Calculated properties

* perovskite SrHfO3 with 1 In for Hf and 1 F for O in 8 formula units, lowest arrangement found, stress-free, space group P1, pseudocubic axes a ≤ b ≤ c: PBEsol on r2SCAN+rVV10 geometries (remark: not checked against measurements) mean Born dynamical charge of strontium in the a direction 2.51 e, site-averaged b-axis Born effective charge of strontium 2.51 e, avg. Sr Born effective charge (BEC, cc component) 2.49 e, mean Born dynamical charge of hafnium in the a direction 5.63 e, site-averaged b-axis Born effective charge of hafnium 5.61 e, avg. Hf Born effective charge (BEC, cc component) 5.51 e
* perovskite-phase SrTiO3 with Pb occupying 4 of the Sr sites in 8 formula units, one quasirandom cell at its zero-stress lattice parameters, P42mc space group, pseudocubic axes ordered a ≤ b ≤ c: PBEsol on r2SCAN+rVV10 geometries (remark: not checked against measurements) mean Born dynamical charge of strontium in the a direction 2.69 e, site-averaged b-axis Born effective charge of strontium 2.69 e, avg. Sr Born effective charge (BEC, cc component) 2.65 e, mean Born dynamical charge of lead in the a direction 3.55 e, site-averaged b-axis Born effective charge of lead 3.55 e, avg. Pb Born effective charge (BEC, cc component) 3.60 e